clean (111) surface of copper, reaction C6H4N3* + H2 → benzotriazole + H* at a full inhibitor layer of benzotriazole (bound by benzotriazole → C6H4N3* + ½ H2; 4.7 per nm²), in-plane cell area 1.48 nm², pressure of the gas 10 Pa by transition-state theory on r²SCAN+rVV10 (remark: this method missed its lab check on layers' densities and losses) → log10 of the reverse rate constant in s⁻¹ (250 °C) 4.7, log10 of the reaction probability per collision (250 °C) -7.9
amorphous Si3N4 with 4.3 NH2 and 4.3 NH per 100 Å² of surface, reaction N-H* + WF6 → N-WF5* + HF, in-plane cell area 1.16 nm², pressure of the gas 10 Pa by transition-state theory on optB88-vdW//r²SCAN+rVV10 (remark: r2SCAN+rVV10 missed its lab check on sticking probabilities; its edge-sharing tetrahedra may be unusually reactive; one patch of a glass that a learned potential made; the saddle may be that of another motion; the slab has a lower form) → log10 of the reverse rate constant in s⁻¹ (250 °C) 12.3, log10 of the reaction probability per collision (250 °C) 0.0
clean (110) surface of tungsten, reaction HfCl4 → HfCl3* + Cl* at a full inhibitor layer of 1,3-dimethylimidazol-2-ylidene (bound by IMe → C5H7N2* + ½ H2; 3.4 per nm²), less one molecule per cell,, in-plane cell area 1.48 nm², pressure of the gas 10 Pa by transition-state theory on rev-vdW-DF2//r²SCAN+rVV10 (remark: not checked against measurements; with estimated vibrations) → log10 of the reverse rate constant in s⁻¹ (250 °C) 11.3, log10 of the reaction probability per collision (250 °C) 0.0
amorphous Al2O3 with 7.2 OH/nm², reaction O-H* + AsH3 → O-AsH2* + H2, in-plane cell area 1.11 nm², pressure of the gas 10 Pa by transition-state theory on HSE06-D3(BJ)//r²SCAN+rVV10 (remark: r2SCAN+rVV10 missed its lab check on sticking probabilities; a lower path may exist; a product has no bond to the surface, and might desorb; includes a surface proton's move; one patch of a glass that a learned potential made; the slab has a lower form) → log10 of the reverse rate constant in s⁻¹ (250 °C) -0.2
bare (100) face of TiN, reaction Ru(EtCp)(dmpd) → Ru(EtCp)* + dmpd* (Ru(EtCp)(dmpd) = (2,4-dimethylpentadienyl)(ethylcyclopentadienyl)ruthenium) at a full inhibitor layer of bis(dimethylamino)dimethylsilane (bound by SiMe2(NMe2)2 → SiC4H12N* + C2H6N*; 1.1 per nm²), less one molecule per cell,, in-plane cell area 1.78 nm², pressure of the gas 10 Pa by transition-state theory on rev-vdW-DF2//r²SCAN+rVV10 (remark: not checked against measurements; from a constrained structure, not a true saddle; with estimated vibrations) → log10 of the reverse rate constant in s⁻¹ (250 °C) -11.1, log10 of the reaction probability per collision (250 °C) -20.5
amorphous HfO2 with 6.7 OH/nm², reaction O-H* + MoCl5 → O-MoCl4* + HCl, in-plane cell area 1.19 nm², pressure of the gas 10 Pa by transition-state theory on HSE06-D3(BJ)//r²SCAN+rVV10 (remark: r2SCAN+rVV10 missed its lab check on sticking probabilities; one patch of a glass that a learned potential made; other bonds change too; the saddle may be that of another motion; with estimated vibrations) → log10 of the reverse rate constant in s⁻¹ (250 °C) 10.7
amorphous SiO2 with 4.1 OH/nm², reaction O-H* + SiH3Cl → O-SiH3* + HCl, in-plane cell area 1.45 nm², pressure of the gas 10 Pa by transition-state theory on rev-vdW-DF2//r²SCAN+rVV10 (remark: this method missed its lab check on sticking probabilities; one patch of a glass that a learned potential made; the reference surface relaxed to a lower form; the slab has a lower form) → log10 of the reverse rate constant in s⁻¹ (250 °C) 2.1, log10 of the reaction probability per collision (250 °C) -9.7
bare C54-phase TiSi2(001), reaction MoCl5 → MoCl4* + Cl* at a full inhibitor layer of aniline (bound by aniline → C6H6N* + H*; 4.5 per nm²), less one molecule per cell,, in-plane cell area 1.57 nm², pressure of the gas 10 Pa by transition-state theory on r²SCAN+rVV10 (remark: not checked against measurements; from a constrained structure, not a true saddle; the inhibitors move aside, over an unknown barrier; the slab has a lower form; with estimated vibrations) → log10 of the reverse rate constant in s⁻¹ (400 °C) 9.9, log10 of the forward rate per site in s⁻¹, ignoring the reverse reaction (400 °C) 4.1
bare Mo(110), reaction MoCl5 → MoCl4* + Cl* at a full inhibitor layer of phenol (bound by phenol → C6H5O* + ½ H2; 2.6 per nm²), 1.54 nm² cell, gas at 10 Pa by transition-state theory on rev-vdW-DF2//r²SCAN+rVV10 (remark: not checked against measurements; each molecule is taken to wait as the bound ion; with estimated vibrations) → log10 of the reverse rate constant in s⁻¹ (400 °C) 12.3
clean (0001) surface of ruthenium, reaction RuO4 → RuO3* + O* at a full inhibitor layer of pyridine (bound by pyridine → pyridine*; 2.5 per nm²), in-plane cell area 1.57 nm², pressure of the gas 10 Pa by transition-state theory on rev-vdW-DF2//r²SCAN+rVV10 (remark: not checked against measurements; an unconfirmed saddle; its electronic state is in doubt; other bonds change too; with estimated vibrations) → log10 of the reverse rate constant in s⁻¹ (250 °C) 10.1, log10 of the reaction probability per collision (250 °C) 0.0
clean (111) surface of platinum, reaction RuO4 → RuO3* + O*, in-plane cell area 1.07 nm², pressure of the gas 10 Pa by transition-state theory on r²SCAN+rVV10 (remark: this method missed its lab check on sticking probabilities; a structure isn't fully relaxed; its electronic state is in doubt) → log10 of the reverse rate constant in s⁻¹ (250 °C) 6.7, log10 of the forward rate per site in s⁻¹, ignoring the reverse reaction (250 °C) 4.3